Computed values

SevenNet-0 (machine-learned potential) gives the (110) surface of LiCoO2 (P4/mmm) (8.3 Å film) a surface energy of 0.28 J/m².